DFT results

compound & symmetry & case & method & remark & surface formation energy [J/m2] \\
\hline
Sc6RuGa2 & P-62m, #189 & (10-10) slab, 13.2 Å film & r2SCAN+SOC & doubtful: it includes the strain energy of another functional's geometry & 1.35 \\